Computed values

We ran PBE0-D3(BJ)//ωB97X-D3(BJ) on the gas-phase ion-pair formation e⁻ + HfCp(OMe) → HfCp⁺ + OCH3⁻ + e⁻ (remark: not checked against measurements; a ground state's spin is unsure) and found that its 0 K thermochemical threshold energy is 9.63 eV.
When an O atom (in C8H13HfO; bonded to C and Hf; accepting an H bond from O) of the adsorbed product of the step O-H* + Hf(MeCp)2Me(OMe) → O-Hf(MeCp)Me(OMe)* + MeCpH on SiO2(101) (α-cristobalite, single SiOH: 4.9 nm⁻²) (surface coverage 0.61 nm⁻²) is calculated with HSE06 ΔSCF on r2SCAN+rVV10 geometries (remark: not checked against measurements; the product may have lower forms), the core-level O 1s binding-energy shift (relative to O bonded to C and Hf in gaseous Hf(MeCp)2Me(OMe)) is 0.83 eV.
We ran B2GP-PLYP-D3(BJ)//ωB97X-D3(BJ) on the gas-phase dissociative ionization e⁻ + IrMeCl → IrMe + Cl⁺ + 2 e⁻ (remark: not checked against measurements; a ground state's spin is unsure) and found that its 0 K thermochemical threshold energy is 16.17 eV.
When an O atom (neighbours Ga at 1.88 Å (which has 4 O), Ga at 1.95 Å (4 O), Zn at 2.06 Å (4 O), Zn at 2.23 Å (5 O)) in amorphous InGaZnO4 of low density (5.53 g/cm³) (defect-free, quenched sample 2, 1 eV broadening, energy scale calibrated to ZnO's measured peak) is calculated with r2SCAN with a full core hole (remark: not checked against measurements; a learned potential made the glass), the oxygen K-edge photoabsorption cross section at peak 1 of 2 is 1.70 Mb and the X-ray absorption cross-section σ at the 2nd of 2 O K-edge peaks is 0.78 Mb.